According to SevenNet-l3i5 (machine-learned potential), CdZn3SSe3 (space group R3m) (remark: without LO-TO splitting) has a highest-frequency Γ mode without LO–TO splitting of 262 cm-1.

According to MACE-MPA-0 (machine-learned potential), titanium niobium nickel silicide (TiNbNi2Si4) (space group P2/m) has a volume of 13.6 Å³/atom.

At the LAK level, L12 Ni3Fe (space group Pm-3m) (+2% biaxial strain in the (001) plane) shows a total magnetic moment per atom of 1.41 μB per atom. When unstrained Ni3Fe (Cu3Au type, Pm-3m) is measured, the saturation moment per atom is 1.2 μB (0 K, ordered state).

At the r²SCAN level, gallium aluminum selenide (Ga3AlSe6) (space group R3) shows an E_form of -0.59 eV/atom.

According to PET-OMat-S (machine-learned potential), indium aluminum gallium sulfide (In5Al2GaS8) (space group C2) has an E_form of -0.63 eV/atom.

According to GGA-PBEsol, Ge3Si3N8 (space group P-6) (+3% biaxial strain in the (0001) plane, other dimensions held) has an electron effective mass m* of 0.34 m_0.

At the DFT-LDA level, NiAs-type RhBi (constrained to the NiBi lattice) shows a computed band-gap energy of 0.00 eV. In experiments on unstrained RhBi (B8_1, P63/mmc), the band gap is 0 eV (a metal, no gap).

According to SevenNet-l3i5 (machine-learned potential), BaSr2MgGe2O8 (space group P-3m1) (-4.5% (0001) biaxial strain) has a volume of 13.4 Å³/atom.